Calculated properties

At the r²SCAN-D4/SMD//B3LYP-D4 with no outer waters level, the aqueous conversion of [Ni(CH2N5)2(OH)(H2O)3]⁻ (octahedral, triplet, ligand bound by 2 ring N) to [Ni(CH2N5)2(OH)(H2O)]⁻ (square planar, singlet, ligand bound by 2 ring N) (balanced by liquid water; ligand, in any protonation state: 5-aminotetrazolate) (remark: not checked against measurements; a species may have a lower form) shows a standard-state Gibbs free energy change (25 °C) of 18.9 kJ/mol. According to LC-ωPBE-D3(BJ)/SMD//B3LYP-D4 with no outer waters, the aqueous conversion of [Ba(HO2)(OH)(H2O)6] (distorted square antiprismatic, singlet, ligand bound by 1 OH, protonated at coordinated O) to [Ba(HO2)(OH)(H2O)5] (dodecahedral, singlet, ligand bound by 1 O and 1 OH, protonated at coordinated O) (balanced by liquid water; ligand, in any protonation state: peroxide) (remark: not checked against measurements) has a standard-state Gibbs free energy change (25 °C) of -13.5 kJ/mol. At the PBE0-D3(BJ)/SMD//B3LYP-D4 with no outer waters level, the aqueous conversion of [Ca(C2HO4)(H2O)6]⁺ (dodecahedral, singlet, ligand bound by 2 carboxyl O, protonated at carboxyl O) to [Ca(C2HO4)(H2O)7]⁺ (dodecahedral, singlet, ligand bound by 1 carboxyl O, protonated at carboxyl O) (balanced by liquid water; ligand, in any protonation state: oxalate) (remark: not checked against measurements) shows a standard-state Gibbs free energy change (25 °C) of 10.2 kJ/mol. At the PBE0-D3(BJ)/SMD//B3LYP-D4 with no outer waters level, the aqueous conversion of [Cd(C4H5O6)(H2O)6]⁺ (capped trigonal prismatic, singlet, ligand bound by 1 carboxyl O, protonated at alcohol O ×2 and carboxyl O) to [Cd(C4H5O6)(H2O)5]⁺ (octahedral, singlet, ligand bound by 1 carboxyl O, protonated at alcohol O ×2 and carboxyl O) (balanced by liquid water; ligand, in any protonation state: L-tartrate) (remark: not checked against measurements) shows a standard-state Gibbs free energy change (25 °C) of -21.4 kJ/mol. At the ωB97M-V/SMD//B3LYP-D4 with no outer waters level, the aqueous conversion of [Ga(C7H4O3)(H2O)4]⁺ (octahedral, singlet, ligand bound by 1 carboxyl O and 1 phenolic O) to [Ga(C7H5O3)(OH)(H2O)4]⁺ (octahedral, singlet, ligand bound by 1 carboxyl O, protonated at phenolic O) (balanced by liquid water; ligand, in any protonation state: salicylate) (remark: not checked against measurements) shows a standard-state Gibbs free energy change (25 °C) of 22.0 kJ/mol. At the LC-ωPBE-D3(BJ)/SMD//B3LYP-D4 with no outer waters level, the aqueous conversion of [Pb(C3H3O4)(H2O)3]⁺ (roughly square pyramidal, singlet, ligand bound by 2 carboxyl O, protonated at carboxyl O) to [Pb(C3H3O4)(H2O)5]⁺ (capped trigonal prismatic, singlet, ligand bound by 2 carboxyl O, protonated at carboxyl O) (balanced by liquid water; ligand, in any protonation state: malonate) (remark: not checked against measurements) shows a standard-state Gibbs free energy change (25 °C) of 14.9 kJ/mol. According to ωB97M-V/SMD//B3LYP-D4 with 12 explicit outer waters and a learned potential's vibrations, the aqueous conversion of [Sb(C4H4O6)(OH)4]⁻ (octahedral, singlet, ligand bound by 1 alcohol O and 1 carboxyl O, protonated at alcohol O and carboxyl O) to [Sb(C4H3O6)(OH)3]⁻ (octahedral, singlet, ligand bound by 1 alcohol O and 2 carboxyl O, protonated at alcohol O) (balanced by liquid water; ligand, in any protonation state: L-tartrate) (remark: not checked against measurements; unsure by about 10 kJ/mol) has a standard-state Gibbs free energy change (25 °C) of 22.0 kJ/mol. At the LC-ωPBE-D3(BJ)/SMD//B3LYP-D4 with no outer waters level, the aqueous conversion of [Mn(H2PO4)(H2O)5]²⁺ (octahedral, quintet, ligand bound by 1 phosphoryl O, protonated at phosphoryl O ×2) to [Mn(H3PO4)(OH)(H2O)4]²⁺ (octahedral, quintet, ligand bound by 1 phosphoryl O, protonated at phosphoryl O ×3) (balanced by liquid water; ligand, in any protonation state: phosphate) (remark: not checked against measurements) shows a standard-state Gibbs free energy change (25 °C) of 2.0 kJ/mol. According to r²SCAN-D4/SMD//B3LYP-D4 with no outer waters, the aqueous conversion of [Fe(C6H6NO6)(H2O)2] (distorted octahedral, sextet, ligand bound by 1 amine N and 3 carboxyl O) to [Fe(C6H6NO6)(H2O)] (trigonal bipyramidal, sextet, ligand bound by 1 amine N and 3 carboxyl O) (balanced by liquid water; ligand, in any protonation state: nitrilotriacetate) (remark: not checked against measurements) has a standard-state Gibbs free energy change (25 °C) of 12.5 kJ/mol. According to LC-ωPBE-D3(BJ)/SMD//B3LYP-D4 with no outer waters, the aqueous conversion of [Cd(C3H2O4)(OH)(H2O)3]⁻ (distorted trigonal bipyramidal, singlet, ligand bound by 1 carboxyl O) to [Cd(C3H2O4)(OH)(H2O)2]⁻ (tetrahedral, singlet, ligand bound by 1 carboxyl O) (balanced by liquid water; ligand, in any protonation state: malonate) (remark: not checked against measurements) has a standard-state Gibbs free energy change (25 °C) of -6.1 kJ/mol. At the LC-ωPBE-D3(BJ)/SMD//B3LYP-D4 with no outer waters level, the aqueous conversion of [Cd(C6H5O2)(H2O)4]⁺ (distorted octahedral, singlet, ligand bound by 1 phenolic O and 1 phenolic OH, protonated at coordinated phenolic O) to [Cd(C6H5O2)(H2O)5]⁺ (octahedral, singlet, ligand bound by 1 phenolic O, protonated at phenolic O) (balanced by liquid water; ligand, in any protonation state: catecholate) (remark: not checked against measurements) shows a standard-state Gibbs free energy change (25 °C) of 9.3 kJ/mol. At the PBE0-D3(BJ)/SMD//B3LYP-D4 with no outer waters level, the aqueous conversion of [Ga(C6H19N4)(OH)(H2O)2]³⁺ (octahedral, singlet, ligand bound by 3 amine N, protonated at amine N) to [Ga(C6H19N4)(OH)(H2O)]³⁺ (trigonal bipyramidal, singlet, ligand bound by 3 amine N, protonated at amine N) (balanced by liquid water; ligand, in any protonation state: triethylenetetramine) (remark: not checked against measurements) shows a standard-state Gibbs free energy change (25 °C) of 11.3 kJ/mol. According to LC-ωPBE-D3(BJ)/SMD//B3LYP-D4 with no outer waters, the aqueous conversion of [Ca(C6H6O7)(H2O)5] (dodecahedral, singlet, ligand bound by 1 alcohol OH and 2 carboxyl O, protonated at carboxyl O and coordinated alcohol O) to [Ca(C6H6O7)(H2O)6] (capped octahedral, singlet, ligand bound by 1 carboxyl O, protonated at alcohol O and carboxyl O) (balanced by liquid water; ligand, in any protonation state: citrate) (remark: not checked against measurements) has a standard-state Gibbs free energy change (25 °C) of 20.8 kJ/mol. According to ωB97M-V/SMD//B3LYP-D4 with no outer waters, the aqueous conversion of [Hf(C6H4O2)(OH)(H2O)4]⁺ (pentagonal bipyramidal, singlet, ligand bound by 2 phenolic O) to [Hf(C6H4O2)(OH)(H2O)5]⁺ (dodecahedral, singlet, ligand bound by 2 phenolic O) (balanced by liquid water; ligand, in any protonation state: catecholate) (remark: not checked against measurements) has a standard-state Gibbs free energy change (25 °C) of 24.9 kJ/mol. At the PBE0-D3(BJ)/SMD//B3LYP-D4 with no outer waters level, the aqueous conversion of [La(C3H2O4)2(H2O)7]⁻ (tricapped trigonal prismatic, singlet, ligand bound by 2 carboxyl O) to [La(C3H2O4)2(H2O)6]⁻ (tricapped trigonal prismatic, singlet, ligand bound by 3 carboxyl O) (balanced by liquid water; ligand, in any protonation state: malonate) (remark: not checked against measurements) shows a standard-state Gibbs free energy change (25 °C) of 0.4 kJ/mol. At the r²SCAN-D4/SMD//B3LYP-D4 with no outer waters level, the aqueous conversion of [Hf(C5HF6O2)(OH)3(H2O)] (distorted octahedral, singlet, ligand bound by 2 carbonyl O) to [Hf(C5HF6O2)(OH)3(H2O)2] (capped octahedral, singlet, ligand bound by 2 carbonyl O) (balanced by liquid water; ligand, in any protonation state: hexafluoroacetylacetonate) (remark: not checked against measurements) shows a standard-state Gibbs free energy change (25 °C) of 13.3 kJ/mol. According to PBE0-D3(BJ)/SMD//B3LYP-D4 with no outer waters, the aqueous conversion of [Cr(SO4)2(H2O)4]⁻ (octahedral, quartet, ligand bound by 2 sulfuryl O) to [Cr(SO4)2(H2O)3]⁻ (octahedral, quartet, ligand bound by 3 sulfuryl O) (balanced by liquid water; ligand, in any protonation state: sulfate) (remark: not checked against measurements) has a standard-state Gibbs free energy change (25 °C) of 11.0 kJ/mol. At the LC-ωPBE-D3(BJ)/SMD//B3LYP-D4 with no outer waters level, the aqueous conversion of [Hf(C6H10NO4)(OH)(H2O)2] (distorted capped trigonal prismatic, singlet, ligand bound by 2 alcohol O, 1 amine N and 1 carboxyl O) to [Hf(C6H10NO4)(OH)(H2O)] (octahedral, singlet, ligand bound by 2 alcohol O, 1 amine N and 1 carboxyl O) (balanced by liquid water; ligand, in any protonation state: bicinate) (remark: not checked against measurements) shows a standard-state Gibbs free energy change (25 °C) of -6.9 kJ/mol. At the LC-ωPBE-D3(BJ)/SMD//B3LYP-D4 with no outer waters level, the aqueous conversion of [VF3(OH)(H2O)2]⁻ (distorted octahedral, triplet) to [VF3(OH)(H2O)]⁻ (trigonal bipyramidal, triplet) (water gained or lost referenced to the liquid) (remark: not checked against measurements) shows a standard-state Gibbs free energy change (25 °C) of -9.9 kJ/mol. According to LC-ωPBE-D3(BJ)/SMD//B3LYP-D4 with no outer waters, the aqueous conversion of [Ti(C2H3O3)(OH)(H2O)4]²⁺ (octahedral, singlet, ligand bound by 1 alcohol O, protonated at carboxyl O) to [Ti(C2H3O3)(OH)(H2O)3]²⁺ (octahedral, singlet, ligand bound by 1 alcohol O and 1 carboxyl O, protonated at carboxyl O) (balanced by liquid water; ligand, in any protonation state: glycolate) (remark: not checked against measurements) has a standard-state Gibbs free energy change (25 °C) of -2.3 kJ/mol. At the ωB97M-V/SMD//B3LYP-D4 with no outer waters level, the aqueous conversion of [Bi(H2PO4)2(H2O)4]⁺ (distorted pentagonal pyramidal, singlet, ligand bound by 2 phosphoryl O, protonated at phosphoryl O ×4) to [Bi(H2PO4)2(H2O)5]⁺ (pentagonal bipyramidal, singlet, ligand bound by 2 phosphoryl O, protonated at phosphoryl O ×4) (balanced by liquid water; ligand, in any protonation state: phosphate) (remark: not checked against measurements) shows a standard-state Gibbs free energy change (25 °C) of 13.9 kJ/mol. According to ωB97M-V/SMD//B3LYP-D4 with no outer waters, the aqueous conversion of [RuO2(H2PO4)(OH)(H2O)] (trigonal bipyramidal, singlet, ligand bound by 1 phosphoryl O, protonated at phosphoryl O ×2) to [RuO(HPO4)(OH)2] (square pyramidal, singlet, ligand bound by 2 phosphoryl O, protonated at phosphoryl O) (balanced by liquid water; ligand, in any protonation state: phosphate) (remark: not checked against measurements; a closed shell was kept, though an open one is lower) has a standard-state Gibbs free energy change (25 °C) of 4.9 kJ/mol. At the r²SCAN-D4/SMD//B3LYP-D4 with no outer waters level, the aqueous conversion of [Ni(C3H4N2)2(OH)(H2O)3]⁺ (octahedral, triplet, ligand bound by 2 ring N, protonated at ring N ×2) to [Ni(C3H4N2)2(OH)(H2O)]⁺ (square planar, singlet, ligand bound by 2 ring N, protonated at ring N ×2) (balanced by liquid water; ligand, in any protonation state: pyrazole) (remark: not checked against measurements) shows a standard-state Gibbs free energy change (25 °C) of 58.4 kJ/mol. According to r²SCAN-D4/SMD//B3LYP-D4 with no outer waters, the aqueous conversion of [WO(C6H6O7)(OH)(H2O)] (distorted octahedral, doublet, ligand bound by 1 alcohol OH and 2 carboxyl O, protonated at carboxyl O and coordinated alcohol O) to [WO(C6H7O7)(OH)2] (octahedral, doublet, ligand bound by 1 alcohol OH and 2 carboxyl O, protonated at carboxyl O ×2 and coordinated alcohol O) (balanced by liquid water; ligand, in any protonation state: citrate) (remark: not checked against measurements) has a standard-state Gibbs free energy change (25 °C) of 17.2 kJ/mol.